HSE gives the N_O–Y_Al pair in alpha-Al₂O₃ (charge 0, spin 1/2, about C1 symmetry, nucleus: Al with 5 O at 1.86 to 2.01 Å and 1 N at 1.99 Å, 1.99 Å from the atom with the most spin) an aluminum-27 nuclear quadrupole coupling eQV_zz/h of -4.75 MHz, an EFG asymmetry parameter η of 0.48, a Voronoi atomic spin population ρ of 0.000 electrons, a spin-up minus spin-down s occupation in the atom's PAW sphere of -0.002 electrons, an integrated p spin density inside the atomic PAW sphere of -0.002 electrons and a d-projected spin magnetization within the atom's PAW sphere of 0.001 electrons.
r²SCAN on HSE06 geometries gives the Mg_Al–Si_Al pair in aluminum nitride AlN (charge +1, spin 1/2, about C1 symmetry, nucleus: Al with 4 N at 1.86 to 1.91 Å, 1.91 Å from the atom with the most spin) an aluminum-27 nuclear quadrupole coupling eQV_zz/h of 4.94 MHz and a Voronoi atomic spin population ρ of -0.004 electrons.
PBEsol on HSE06 geometries predicts that the Al_Hf–Al_Hf pair in baddeleyite-type HfO₂ (charge -1, spin 1/2, about C1 symmetry, nucleus: Al with 4 O at 1.84 to 1.88 Å, part of the defect, 2.62 Å from the atom with the most spin) (remark: this charge is never the stable one) has an aluminum-27 nuclear quadrupole coupling eQV_zz/h of 9.79 MHz and a Voronoi atomic spin population ρ of -0.004 electrons.
HSE gives the Al_Si–B_Si pair in 3C-SiC (3C polytype, charge -1, spin 1/2, about Cs symmetry, nucleus: Al with 4 C at 1.96 to 2.12 Å, part of the defect, 2.12 Å from the atom with the most spin) an aluminum-27 nuclear quadrupole coupling eQV_zz/h of 13.1 MHz, an EFG asymmetry parameter η of 0.20, a Voronoi atomic spin population ρ of 0.064 electrons, a spin-up minus spin-down s occupation in the atom's PAW sphere of -0.001 electrons, an integrated p spin density inside the atomic PAW sphere of 0.034 electrons and a d-projected spin magnetization within the atom's PAW sphere of 0.011 electrons.
HSE gives the Al_Zr–Cl_O pair in monoclinic ZrO₂ (charge -1, spin 1/2, on the O site with 3 Zr at a mean 2.09 Å, about C1 symmetry, nucleus: Al with 5 O at 1.82 to 2.03 Å and 1 Cl at 2.33 Å, part of the defect, 4.64 Å from the atom with the most spin) (remark: the sign means little, as η is near 1) an aluminum-27 nuclear quadrupole coupling eQV_zz/h of -4.07 MHz and an EFG asymmetry parameter η of 0.98.
r²SCAN on HSE06 geometries gives the Al_La–Al_La pair in hexagonal La₂O₃ (P3̄m1, No. 164) (charge +1, spin 1/2, about C1 symmetry, nucleus: Al with 4 O at 1.77 to 1.85 Å and 1 Al at 2.65 Å, part of the defect, 3.35 Å from the atom with the most spin) an aluminum-27 nuclear quadrupole coupling eQV_zz/h of 11.1 MHz and a Voronoi atomic spin population ρ of -0.003 electrons.
DD-PBE0 on HSE06 geometries gives the Al_Si–Ga_Si pair in alpha-quartz SiO₂ (P3₂21, No. 154) (charge -1, spin 1/2, about C1 symmetry, nucleus: Al with 4 O at 1.70 to 1.82 Å, part of the defect, 1.82 Å from the atom with the most spin) an aluminum-27 nuclear quadrupole coupling eQV_zz/h of 12.4 MHz and a Voronoi atomic spin population ρ of -0.005 electrons.
HSE gives the Al_Ge–Al_Ge pair in α-quartz GeO₂ (P3₁21, No. 152) (charge -1, spin 1/2, about C1 symmetry, nucleus: Al with 4 O at 1.72 to 1.83 Å, part of the defect, 1.83 Å from the atom with the most spin, mean of 2 alike) an aluminum-27 nuclear quadrupole coupling eQV_zz/h of 10.1 MHz, an EFG asymmetry parameter η of 0.34, a Voronoi atomic spin population ρ of -0.005 electrons, a spin-up minus spin-down s occupation in the atom's PAW sphere of -0.003 electrons and an integrated p spin density inside the atomic PAW sphere of -0.006 electrons.